Simulation summary

r2SCAN+rVV10 predicts that the etch step (*O)3SiCl + HF(g) + H2O(g) → (*O)3SiF + HCl(g) + H2O(g) (HF replacing Cl, with H2O as the proton's relay) on (101) face of low cristobalite (SiO2) bearing 4.9 Cl atoms per nm² (in-plane cell area of 1.63 nm²) (remark: not checked against measurements) has a co-adsorption energy of both molecules before reaction (negative if bound) of -0.88 eV, a reaction energy (from the separated reactants to the separated products) of -0.55 eV, a reaction energy (from the separated reactants to the adsorbed products, before desorption) of -1.22 eV and a desorption energy of both gaseous products of 0.67 eV. HSE06-D3(BJ)//r2SCAN+rVV10 with a ωB97M-V cluster correction gives the etch step (*N)2(*NH)SiBr + HF(g) + H2O(g) → (*N)2SiBrF···*NH2 + H2O(g) (HF adding across the Si-N back bond (to *NH), with H2O as the proton's relay) on β-Si3N4(0001) with 6.0 NH2 and 6.0 NH per nm² (1.50 nm² cell) (remark: not checked against measurements) a co-adsorption energy of both molecules before reaction (negative if bound) of -1.07 eV. HSE06-D3(BJ)//r2SCAN+rVV10 predicts that the etch step (*Si)SiF3 + HF(g) + NH3(g) → *SiH + NH3(g) + SiF4(g) (HF breaking the last Si-Si back bond, with NH3 as the proton's relay; once the site has reacted with 2 HF) on Si(111), with one H on each top Si atom (1.15 nm² cell) (remark: not checked against measurements) has a co-adsorption energy of both molecules before reaction (negative if bound) of -0.90 eV, a reaction energy (from the separated reactants to the separated products) of -1.55 eV, a reaction energy (from the separated reactants to the adsorbed products, before desorption) of -1.97 eV and a desorption energy of both gaseous products of 0.42 eV.